m-zirconium(IV) oxide, pair made of a Mg-on-Zr substitution and a Sr-on-Zr substitution
functional: HSE06
remark: the host may rearrange around Mg_Zr–Sr_Zr(0); the host may rearrange around Mg_Zr–Sr_Zr(-2)
(0/2-) defect level above the top of the valence band: 1.13 eV
(0/2-) defect level below the bottom of the conduction band: 4.08 eV

cubic scandium sesquioxide, Mg-on-Sc substitution
functional: HSE06
remark: the host may rearrange around Mg_Sc(+1)
net spin moment at charge +1: 2 Bohr magnetons

C₃H₄BN₂Cl₃ (space group P-1), C-site vacancy, 2i site at (0.3, 0.74, 0.8), in equilibrium with the host's decomposition products
functional: r2SCAN+rVV10 with HSE06 band edges
E_form at the VBM (q = 0): 1.30 eV
E_form at the VBM (q = -1): 4.81 eV
E_form at the VBM (q = -2): 10.18 eV

monoclinic hafnium(IV) oxide, pair made of a Si-on-Hf substitution and a F interstitial defect
functional: HSE06
remark: some electrons of Si_Hf–F_i(-3) may be the host's own; Si_Hf–F_i can rearrange into a lower defect
net spin moment at charge -3: 0 Bohr magnetons

SrAlB₃O₇(221) slab (space group Cmme), top layer a half-occupied layer of O, then a half-occupied layer of O and BO
functional: r2SCAN
outward relaxation of surface O atoms relative to the slab center: 0.12 angstrom

GdV₀.₇₅Ga₀.₂₅O₃ (space group Pnma), random alloy
functional: HSE06
calculated energy gap: 2.5 eV

Sc1.938Al0.062Te3 (space group Fddd), random alloy
functional: r2SCAN+rVV10
alloy mixing energy E_mix: 4.8 meV/atom
interaction parameter Ω: 0.396 eV per shared site
calculated density: 5.28 g/cm3
V/V_Vegard − 1: 0.0 %

calcite-type FeBO3 (space group R-3c)
functional: r2SCAN+U
shortest B–O bond length: 1.38 angstrom
shortest Fe–O bond length: 2.03 angstrom